First-principles data

Compound; Case; Functional; Remark; E_form using CH4 gas and H2 gas as references [eV]; Adsorption energy difference from the bare surface (positive if weaker) [eV]
CCHCCHC adsorbed on Ru(0001) already carrying 9.8 O adatoms per square nanometre; surface cell area 1.02 nm²; optB88-vdW//rev-vdW-DF2; "the same calculation in rev-vdW-DF2 missed its lab check on clean surfaces; the layer rearranges into a higher form than its reference, and a lower one may exist"; 7.19; 1.99